Simulation summary

compound & space group & system & functional & remark & result \\
\hline
scandium trialuminide (Al3Sc) & Pm-3m & Ag atom occupying a Sc lattice site & RPBE & not checked against measurements & ΔEf relative to the most stable Ag site (Al-rich limit set by E_f = 0 for a native defect) 0.25 eV; ΔEf relative to the most stable Ag site (Sc-rich limit set by E_f = 0 for a native defect) 3.22 eV; formation energy relative to the most stable Ag site, at the midpoint of the chemical potential range 1.73 eV \\
ruthenium aluminide (RuAl) & Pm-3m & Ag atom occupying an Al lattice site & RPBE & not checked against measurements & ΔEf relative to the most stable Ag site (Ru-rich limit set by E_f = 0 for a native defect) 0.72 eV; ΔEf relative to the most stable Ag site (Al-rich limit set by E_f = 0 for a native defect) 2.80 eV; formation energy relative to the most stable Ag site, at the midpoint of the chemical potential range 1.76 eV \\